[r2SCAN+SOC] PbSb2Te4 in I-4m2 (remark: doubtful: it includes the strain energy of another functional's geometry): formation energy per atom = -0.09 eV per atom
[DFT-LDA] cubic ZnS (remark: doubtful: it includes the strain energy of another functional's geometry): formation energy per atom = -0.91 eV per atom [experiment: formation enthalpy = -205.18 kJ/mol (sphalerite, 298 K)]